DFT results

Q: What does rev-vdW-DF2 give for Ti(N(CH3)2)3Cp adsorbed on Si-terminated C54-TiSi2(111) precovered with 13.2 H per nm² (1.82 nm² cell) (remark: the search may have missed a lower arrangement of the layer; may include a further rebuilding of the surface)?
A: The net Bader charge of the adsorbate is 0.00 e, the change in work function due to adsorption is -0.29 eV and the ω_max of the adsorbate (harmonic) is 3149 1/cm.

Q: What does RPBE//rev-vdW-DF2 give for the reaction H2O* → OH* + H* on Ir(111) precovered with 1.9 hfac per nm² (1.61 nm² cell, hfac: hexafluoroacetylacetonate) (remark: not checked against measurements; the layer rearranges into a higher form than its reference, and a lower one may exist)?
A: The ΔEr (each adsorbed species calculated separately) is 0.50 eV.

Q: What does r2SCAN ΔSCF on r2SCAN+rVV10 geometries give for a surface Al atom (bonded to 3 O, and to F of the adsorbate; 0.3 Å above the adsorbate-free surface's top heavy atom; Al-O 1.68 to 1.78 Å, Al-adsorbate F 1.89 Å) beside intact adsorbed SF4 on bare α-Al2O3(0001) (coverage 0.73 per nm²) (remark: its lab check passed, but had no case like this; partly dissociated, with a bond stretched by over 18%; its calibration, in a metal, may not carry over; at best metastable, as a reacted form is lower)?
A: The Al 2p3/2 binding energy (referenced to the vacuum level of the adsorbate-free surface, calibrated to one measured line) is 79.46 eV.

Task: estimate the ωB97M-V/C-PCM//B3LYP-D4 result for the aqueous cleavage of the Nb-N bond of NbO(OH)2-NHNbO(OH)2 (a cluster model of the oxidised surface of a nitride of Nb) by H2O2 (keeping its O-O bond) (3 further explicit waters, etchant at 1 mol/L, a path on which the metal first binds the new group) (remark: this method missed its lab check; includes the metal's uptake of water; the metal may hold too few waters; forms with a further bridge, which can be much lower, were left out).
Answer: reactant-complex free energy at 25 °C, referenced to the free reactants -71.5 kJ/mol, relative Gibbs energy of intermediate 1 (bond intact, new group other than H2O on the metal center, 25 °C, separated reactants = 0) -97.7 kJ/mol, ΔG(separated reactants → TS2) at 25 °C (H transfer) -92.9 kJ/mol, G(INT2) − G(separated reactants) at 25 °C (bond intact, new non-aqua ligand on the metal) -97.8 kJ/mol and Gibbs energy of the third activated complex (breaking of the Nb-N bond and transfer of H) minus that of the separated reactants at 25 °C -95.7 kJ/mol

Q: What does HSE06 give for Si-site Al complexed with Li in an interstitial position in alpha-quartz SiO₂ (charge +1, spin 1/2, about C1 symmetry, nucleus: Si with 4 O at 1.60 to 1.64 Å, 3.85 Å from the atom with the most spin) (remark: HSE06, which gave the structure, may spread the hole too far; the isotropic part lacks core polarization)?
A: The ²⁹Si Fermi contact term is 4.89 MHz and the anisotropic HF interaction constant b for ²⁹Si (defined by A∥ = a + 2b) is -0.49 MHz.

Task: estimate the r2SCAN ΔSCF on r2SCAN+rVV10 geometries result for a surface W atom (bonded to 10 W, and to Ga and C of the adsorbate; 0.1 Å above the adsorbate-free surface's top heavy atom) beside the adsorbed product of the step GaMe3 → GaMe2* + Me* on clean W(110) surface (coverage 0.88 per nm²) (remark: its lab check passed, but had no case like this; the product may have lower forms).
Answer: W 4f7/2 BE (vs. EF, one-point calibration to experiment) 31.33 eV, W 4f7/2 core-level shift with respect to the substrate line -0.06 eV, W 4f7/2 CLS in the initial-state approximation, relative to the substrate peak 0.09 eV and screening component of the substrate-referenced tungsten 4f7/2 binding-energy shift -0.15 eV

Task: estimate the PBEsol result for the band of the N-H stretch of weakly hydrogen-bonded NH2 bonded to Si (one mode per cell) at the reacting site before the step N-HfCl2(NH2)* + NH3 → N-HfCl(NH2)2* + HCl (earlier: HfCl4 binds at N-H and loses Cl as HCl, then NH3 replaces the grafted group's Cl with NH2, releasing HCl) on β-Si₃N₄(0001) covered with NH₂ (6.0 nm⁻²) and NH (6.0 nm⁻²) (1.5 nm² cell) (remark: such values missed their lab check in r2SCAN+rVV10).
Answer: harmonic vibrational wavenumber ν̃ 3157 1/cm

Task: estimate the PBEsol result for the band of the antisymmetric deformation of CH3 bonded to Ga (2 modes per cell) at the reacting site after the step AlMe2* → AlMe* + Me* (earlier: AlMe3 monomer dissociates at its bond to Me) on bare amorphous InGaZnO₄ (1.2 nm² cell) (remark: such values missed their lab check in r2SCAN+rVV10; one small patch, and a learned potential made the glass; the product may have lower forms).
Answer: intensity-weighted mean harmonic frequency 1380 1/cm

Task: estimate the PBE0-D3(BJ)/SMD//B3LYP-D4 result for Ge–O bond cleavage of the Ge(GeH₃)(OH)₂–OGeH₃ cluster (native GeOx model) by HF₂⁻ in water (3 further explicit waters, etchant at 1 mol/L, associative path) (remark: this method missed its lab check).
Answer: reactant-complex free energy at 25 °C, referenced to the free reactants 13.8 kJ/mol, G(TS1) − G(separated reactants) for Ge–F formation at 25 °C 43.7 kJ/mol, Gibbs free energy change for forming the intermediate adduct from the separated reactants at 25 °C 38.0 kJ/mol, Gibbs free energy of TS2 (Ge–O bond cleavage with H transfer) relative to the separated reactants at 25 °C 49.3 kJ/mol and G_rel of the product complex (25 °C, reference: infinitely separated reactants) 26.2 kJ/mol

Task: estimate the HSE06 ΔSCF on r2SCAN+rVV10 geometries result for a C atom (in C7H12NOZr; bonded to H, 2 C and Zr; one of 5 alike) of the adsorbed product of the step O-Zr(C5H5)(NMe2)2* + H2O → O-Zr(C5H5)(NMe2)(OH)* + HNMe2 (earlier: ZrCp(NMe2)3 binds at O-H and loses NMe2 as HNMe2) on hydroxylated monoclinic HfO2(-111), with 2.3 terminal OH and 2.3 bridging OH per nm² (coverage 0.76 per nm²) (remark: its lab check passed, but had no case like this; the product may have lower forms).
Answer: C 1s binding energy (referenced to the vacuum level of the adsorbate-free surface, calibrated to one measured line) 290.01 eV

Task: estimate the LDA result for perovskite KTaO3 ((111) film at 0% biaxial strain, space group Pm-3m, pseudocubic axes a ≤ b ≤ c, single domain at 0 K and fixed strain) (remark: the same calculation in r2SCAN+rVV10 missed its lab check; the soft mode is very sensitive to the pseudopotentials).
Answer: cross-plane relative permittivity εr from the D–E chord between ±1 MV/cm 134, out-of-plane induced polarization at 1 MV/cm 11.73 μC/cm² and energy stored per unit volume at a through-thickness field of 1 MV/cm 5.38 J/cm³

Q: What does r²SCAN give for F in an interstitial position in RuO₂ (P4₂/mnm) (most stable site, F next to 3 Ru and 4 O, host O displaced off the lattice sites, F taken from F2 gas) (remark: not checked against measurements; run without spin, though r2SCAN would give the crystal moments)?
A: The heat of solution without zero-point correction is 1.75 eV and the ZPE-corrected solution energy is 1.79 eV.